DFT results

| Crystal | Symmetry | Case | Theory | Result |
|---|---|---|---|---|
| bcc Sb | - | P = 4 GPa | GW (G₀W₀@PBE) | density of states within about 0.2 eV of the Fermi energy 0.573 states/eV per atom; mean carrier speed at the Fermi energy 15.32 10⁵ m/s |
| CoNiAl2 | Pmma | +2% (010) biaxial strain | EAM (force field) | cell volume per atom 12 A^3/atom |
| Ir7Sn | Fm-3m | lattice parameters set to Pt7Sn values | DFT-LDA | density of states within about 0.2 eV of the Fermi energy 0.936 states/eV per atom |
| MnCuGa2 | P4/mmm | - | DFT (PBEsol) | MAE density (easy axis if positive) 0.988 MJ/m³; orbital contribution to the magnetic moment of the most magnetic element 0.017 Bohr magnetons; Poisson's ratio (Voigt–Reuss–Hill average) 0.331; longitudinal sound speed in the polycrystalline material 4.954 km/s; transverse wave speed cT in a polycrystalline solid 2.492 km/s; θD from the mean sound velocity 354.6 K |